DFT results

Compound, System, Method, Energy change of the cation on relaxation from the neutral geometry [eV]
gaseous SnH3Ph, name: trihydrido(phenyl)tin, ωB97M-V//ωB97X-D3(BJ), -0.24